Computed values

[RPA@r2SCAN] W2NiPt in Pmmm: energy of formation = -0.04 eV per atom
[DFT-r2SCAN] Ga₂PAs in P3̄m1, trigonal: energy of formation = 0.00 eV per atom
[r2SCAN+rVV10] CuGa₂Te₄ in Ama2, orthorhombic: energy of formation = -0.29 eV per atom
[PET-MAD-S 1.6 (machine-learned potential)] InAl₅P₂As₄ in Cm, monoclinic: energy of formation = -0.59 eV per atom
[PET-MAD-S 1.6 (machine-learned potential)] Ta₂TiNb₃C₆ in P3m1, trigonal: energy of formation = -0.23 eV per atom
[r2SCAN+D4+SOC] CTe₂ in Pnma, orthorhombic (remark: doubtful: it includes the strain energy of another functional's geometry): energy of formation = 1.13 eV per atom
[MS0] AsS₂ in C2/m, monoclinic (remark: doubtful: it includes the strain energy of another functional's geometry): energy of formation = -0.02 eV per atom
[DFT-PBEsol] ZrN in P6̄2m, hexagonal: energy of formation = -1.62 eV per atom [lab value: ZrN (Fm-3m): formation enthalpy = -87 kcal/mol, or -1.89 eV/atom (298 K)]
[RPA@r2SCAN] TiNbPb₂As₂ in P4mm, tetragonal: energy of formation = 0.04 eV per atom
[DFT-HSE06] LiAu2 in Fd-3m: energy of formation = -0.32 eV per atom
[DFT-PBEsol] BaNb₂O₆ in Pmma, orthorhombic: energy of formation = -2.95 eV per atom
[WC] Cd2MgWO6 in P21/c (remark: doubtful: it includes the strain energy of another functional's geometry): energy of formation = -1.88 eV per atom
[DFT-r2SCAN] VCuTe₂ in P2₁/m, monoclinic: energy of formation = -0.41 eV per atom
[PET-OMat-S (machine-learned potential)] Pt4Al in I4/m: energy of formation = -0.47 eV per atom
[DFT-r2SCAN] Cu₂AuTe₆ in P3̄1m, trigonal: energy of formation = -0.01 eV per atom
[DFT-r2SCAN] C6H6BIO2 in P-1 (remark: doubtful: it includes the strain energy of another functional's geometry): energy of formation = -0.47 eV per atom
[RPA@r2SCAN] NbSn₂S₅Se in P3m1, trigonal: energy of formation = -0.74 eV per atom
[WC] Ba₂AlBiO₆ in Fm3̄m, cubic (remark: doubtful: it includes the strain energy of another functional's geometry): energy of formation = -2.35 eV per atom
[DFT-HSE06] Al₈P₅As₃ in Amm2, orthorhombic, Amm2 site ordering, fraction of unlike pairs = 38%: energy of formation = -0.69 eV per atom
[optB88-vdW] PbGeP2 in I-42d: energy of formation = 0.11 eV per atom
[DFT (LDA)] CoPd₅Si₃ in I4̄m2, tetragonal: energy of formation = -0.62 eV per atom
[DFT-PBEsol] RhCoNi₂Pt₂ in Cm, monoclinic: energy of formation = 0.02 eV per atom
[N12] LaSnO₂Br in Fmm2, orthorhombic (remark: doubtful: it includes the strain energy of another functional's geometry): energy of formation = -2.29 eV per atom
[DFT-HSE06] Cs₄BeAs₂ in R3̄m, rhombohedral: energy of formation = -0.46 eV per atom